DFT results

| formula | symmetry | case | method | volume [Å3/atom] |
|---|---|---|---|---|
| TiVC2 | R-3m | - | PBE | 9.6 |
| Pb4SSe2Te | C2/m | -1% [010] uniaxial strain | PET-MAD-S 1.6 (machine-learned potential) | 30.1 |